crystal & case & functional & solution energy of W on the Ti site [eV] & solution energy of W on the Ti site at saturation [eV] & change in supercell volume on replacing one titanium atom with tungsten [Å³] & W_Ti–vacancy binding energy [eV] \\
\hline
delta-titanium nitride & W in dilute solid solution & r²SCAN & 0.89 & 0.89 & 1.1 & 0.23 \\